| Crystal | Space group | Case | Functional | Remark | Result |
|---|---|---|---|---|---|
| B1 Ga4 P4 Sb1 | - | (11-20) film, ≈8-Å-thick layer with the outermost P substituted by As, indices in the ordered crystal's lattice basis | HISS | - | calculated smallest direct gap 1.371 eV |
| B1 Se1 | P-3m1, #164 | - | LDA (VWN) | - | calculated smallest direct gap 2.949 eV |
| Cl4 Cs2 I2 Te1 | I4/mmm, #139 | (101) face, 6.3 Å slab | HISS+SOC | - | calculated smallest direct gap 2.994 eV |
| ordered Mg0.25Cd0.25Zn0.5Se | Cm, #8 | (010) face, 6.2 Å slab | r2SCAN+D3(BJ)-ATM | - | calculated smallest direct gap 2.409 eV |
| ordered Mg0.4Cd0.2Zn0.4S | I-4m2, #119 | (100) face, 3.9 Å slab | r2SCAN | - | calculated smallest direct gap 3.140 eV |
| Cd2SnO4 | Pbam | (110) surface, 9.7 Å film | LDA | doubtful: the gap is so narrow that the bands may be crossed or inverted | calculated smallest direct gap 0.073 eV |
| Mg2 O3 Sr1 | Immm, #71 | (010) face, 4.1 Å slab | HSE06 | - | calculated smallest direct gap 4.376 eV |
| Sn5S6 | C2/m | (110) surface, 11.8 Å film | HISS | doubtful: the cells may differ in a second way, such as a distortion that only some of them made, so their differences needn't come from the stated change | calculated smallest direct gap 1.815 eV |
| Se4 Tl4 Zr1 | C2/m, #12 | sheet, 2-layer | LDA | - | calculated smallest direct gap 0.978 eV |
| ZnO2 | Pa-3 | (001) surface, 7.3 Å film | HSE12 | - | calculated smallest direct gap 4.567 eV |
| ordered Cd0.6Zn0.4Se0.4Te0.6 | Imm2, #44 | - | HSE12s | - | calculated smallest direct gap 1.540 eV; hole mass (harmonic mean over directions) 0.279 m_e |
| Al1 P3 Si1 | Pnma, #62 | (100) face, 8.8 Å slab | HSE06 | doubtful: the cells may differ in a second way, such as a distortion that only some of them made, so their differences needn't come from the stated change | calculated smallest direct gap 1.321 eV |
| TiCu3O4 | Cm | (010) surface, 5.9 Å film | HSE06 | doubtful: the gap is so narrow that the bands may be crossed or inverted | calculated smallest direct gap 0.090 eV |
| Au1 O2 Y1 | P63/mmc, #194 | - | PBEsol | - | calculated smallest direct gap 2.616 eV |
| TeAsCl | P63mc | sheet, 1 layer | r2SCAN+rVV10 | - | calculated smallest direct gap 2.287 eV |
| Ag2BiSbSe4 | Imma | (110) surface, 11.4 Å film | HSE12s | - | calculated smallest direct gap 1.592 eV |